An O atom (neighbours Ga at 1.84 Å (which has 4 O), In at 2.09 Å (4 O), In at 2.14 Å (5 O); 2.75 Å from the defect) at an O vacancy (charge +2; the missing O was bonded to 2 In and 1 Ga; nearest metals In at 2.1 Å, In at 2.3 Å, Ga at 2.7 Å, Ga at 3.3 Å and Ga at 3.9 Å) in low-density amorphous InGaZnO$_{4}$ (4.75 g/cm³) was studied in HSE06 ΔSCF on r²SCAN geometries (remark: not checked against measurements; a learned potential made the glass; without the cell's charged background, about 0.2 eV higher per unit of positive charge), where its O 1s chemical shift in binding energy, referenced to the average of all O sites in the defect-free film equals 0.22 eV.